Computed values

Task: estimate the hybrid DFT (HSE06) result for trigonal InAl3SbAs3 (P3m1, trigonal) (remark: doubtful: it includes the strain energy of another functional's geometry).
Answer: formation energy -0.4 eV per atom